Simulation summary

an O vacancy near the interface of amorphous Al2O3 on amorphous SiO2, 0.9 Å into the amorphous SiO2 from interface 1, total charge 0, reaction: Si-Si + a free H atom → Si• + H-Si, or a bridge of H by HISS (remark: one path at one site in one model; the reactants have a lower arrangement; not checked against measurements) -> reactant-state energy relative to the neutral site and a H atom in vacuum 0.00 eV
oxygen vacancy near the a-SiO₂/β-Ga₂O₃(2̄01) interface, 5.1 Å into the amorphous SiO2 from interface 1, total charge 0, reaction: Si-Si + a free H atom → Si• + H-Si, or a bridge of H by r2SCAN (remark: one path at one site in one model; the start is hardly a minimum; not checked against measurements) -> reactant-state energy relative to the neutral site and a H atom in vacuum 0.02 eV